| Formula | Space group | Case | Method | Remark | Result |
|---|---|---|---|---|---|
| monoclinic (P21/c) HfO2 with Gd on 6.25% of the cation sites, Sc on 6.25% of the cation sites and compensating vacancies on 3.12% of the O sites | - | stress-free, one quasi-random Hf28Gd2Sc2O62 cell | r²SCAN+rVV10 | not checked against measurements | average high-frequency dielectric constant ε∞ 4.49 |
| otherwise hydrogen-terminated Ge(001) 2x1 surface | - | reaction SiH3* → SiH* + H2(g) (elimination from an adsorbed fragment; the group's H leaves with one of its own H atoms) at the two atoms of one dimer (Ge-SiH3 and Ge-H), 2.56 nm² cell | ωB97M-V//r²SCAN+rVV10 with a CCSD(T) cluster correction | not checked against measurements | activation energy barrier (Ea) 2.33 eV; Eb,rev referenced to the adsorbed products 0.29 eV |
| amorphous In-Ga-Zn-O (In:Ga:Zn = 3:1:1) | - | O atom (bonded to 4 In at 2.10 to 2.28 Å), defect-free, quenched sample 2 | r²SCAN with semicore states | such values missed their lab check; a learned potential made the glass | ¹⁷O NMR quadrupolar coupling parameter C_Q 2.76 MHz |
| Pd/Si-terminated Fe2P-type Pd2Si(0001) under a thin melt-quenched TiN layer | - | layer of 44 atoms per nm², mean of 2 samples, cut with its top layer 1.75 Å above the next (Pd/Si) layer, termination variant 1, 145 Å² surface cell | r2SCAN | not checked against measurements; a learned potential made the layer; so thin a layer can crystallize, which makes the result depend on the cell | share of surface-reflected electrons that conserve k∥ 0.40; electron interband reflection coefficient 0.50 |
| clean (110) facet of Mo | - | reaction [C4H9O3P]H* + MoOCl4 → [C4H9O3P]MoOCl3* + HCl at a full inhibitor layer of butylphosphonic acid (bound by BuPO3H2 → PC4H10O3* + ½ H2; 5.9 per nm²), 1.54 nm² cell | optB88-vdW//r²SCAN+rVV10 | not checked against measurements; from a constrained structure, not a true saddle; its electronic state is in doubt | ETS relative to the separated reactants 3.36 eV |
| SiI2 adsorbed on Si-terminated CoSi2(111) | - | - | rev-vdW-DF2 | - | adsorption-induced change in zero-point energy 0.04 eV; net Bader charge of the adsorbate 0.01 e; work function change upon adsorption at one adsorbate per 1.12 nm² -0.09 eV; harmonic ν_max of the adsorbate 404 cm-1 |
| second intermediate in the aqueous cleavage of the Si-O bond of Si(OH)3-OSiH3 (a cluster model of SiO2) by H3PO4 with H3O⁺ | - | 3 further explicit waters, etchant at 1 mol/L, its parts already together, associative path; at this point: adduct | ωB97M-V/SMD//B3LYP-D4 | - | Wiberg bond order (WBO) of the silicon–oxygen bond to the leaving group 0.44; IAO-derived charge of the silicon center 1.90 e; q_IAO(leaving O) -0.85 e |
| ferroelectric lithium tantalate | #161 | substitutional As impurity at the Ta site (As_Ta) | DD-RSH-CAM | - | dNN(As–O) at q = +1 1.77 Å; displacement of As from the lattice site in charge state +1 0.21 Å; dNN(As–O) at q = 0 1.78 Å; displacement of As from the lattice site in charge state 0 0.03 Å; dNN(As–O) at q = -2 1.80 Å; displacement of As from the lattice site in charge state -2 0.29 Å |
| cuprite cuprous oxide | - | interstitial Li (Liᵢ) diffusion, path: the lowest for long-range travel, charge +1 | r2SCAN | not checked against measurements | migration barrier at a hydrostatic volumetric strain of -1.5% 0.136 eV; migration barrier at a hydrostatic volumetric strain of +1.5% 0.047 eV; Em at -2% biaxial (001) in-plane strain, most favourable orientation 0.080 eV; Em at +2% biaxial (001) in-plane strain, most favourable orientation 0.065 eV; migration energy at -1% strain under uniaxial stress along [110], most favorable orientation 0.085 eV; migration energy at +1% strain under uniaxial stress along [110], most favorable orientation 0.081 eV |
| isolated neutral Fe–Au atom pair | - | lowest electronic state found, head-on collision, by centre-of-mass energy | scalar-relativistic LDA | not checked against measurements | turning-point distance for a collision energy of 1 eV 1.778 Å; turning-point distance for a collision energy of 3 eV 1.704 Å; turning-point distance for a collision energy of 10 eV 1.551 Å; turning-point distance for a collision energy of 30 eV 1.344 Å; turning-point distance for a collision energy of 100 eV 1.090 Å; turning-point distance for a collision energy of 300 eV 0.866 Å |
| amorphous InGaZnO4 | - | O atom (bonded to 2 In, 1 Ga and 1 Zn; 2.89 Å from the defect) at interstitial H (charge -1; as H on metal; nearest metals Ga at 1.8 Å, In at 1.9 Å, Ga at 2.7 Å, Zn at 3.0 Å and In at 3.1 Å) | HSE06 on r²SCAN geometries | such values missed their lab check; a learned potential made the glass; usually not the lowest form at this charge | ¹⁷O NMR quadrupolar coupling parameter C_Q 3.71 MHz |
| orthorhombic Nb₅P₃ | #62 | - | rev-vdW-DF2 | not checked against measurements | ΔGf(200 °C) in the harmonic approximation, relative to solid Nb and black P -0.881 eV per atom; ΔGf(300 °C) in the harmonic approximation, relative to solid Nb and black P -0.875 eV per atom; ΔGf(400 °C) in the harmonic approximation, relative to solid Nb and black P -0.869 eV per atom |